Task: estimate the r2SCAN result for MgNb2O6 (Pbcn).
Answer: effective electron mass in the c direction 3.9 m_0, electron effective mass m$_{e}$* along the b direction 4.7 m_0 and electron mass parallel to the a-axis 23 m_0

Q: What does r2SCAN+U give for tetragonal InMgMnO$_{4}$ (P4$_{1}$22)?
A: The m$_{e}$* in the ab plane is 1.2 m_0 and the effective electron mass in the c direction is 8.8 m_0.

Task: estimate the r2SCAN+U result for monoclinic Ga$_{2}$MnNa$_{2}$O$_{6}$ (C2/m).
Answer: electron effective mass m$_{e}$* along the b direction 3.1 m_0 and conduction-band effective mass at 15° from the normal to the (001) plane 35 m_0

Task: estimate the r2SCAN+rVV10 result for monoclinic Bi$_{4}$Sc$_{2}$Sr$_{3}$ (C2/m).
Answer: electron effective mass m$_{e}$* along the b direction 1.7 m_0, conduction-band effective mass at 7° from the normal to the (001) plane 2.7 m_0 and effective mass m$_{n}$* for electrons 7° away from the a axis 6.9 m_0